DFT results

Crystal	Functional	Remark	ΔE_sub of Zn relative to the most stable Zn state there [eV]	Energy difference between the substitutional Zn–vacancy pair on Rh sites and the most stable state of Zn there [eV]
Zn diffusion along the Σ3 (111)[1-10] symmetric tilt grain boundary in fcc Rh	RPBE	the same calculation in r2SCAN missed its lab check	0.00	1.47